DFT results

formula, symmetry, system, method, volume [Å³/atom]
Sr2BiTaO6, Pmm2, at 6 GPa, PET-OMat-S (machine-learned potential), 16
ScAuH₂F₂, R3m, -, vdW-DF-cx, 13
LaIn₂, Imma, -, DFT (r2SCAN), 28
ZrTiSiGe, Pmmm, +3% strain applied along the [001] axis, PET-MAD-S 1.6 (machine-learned potential), 17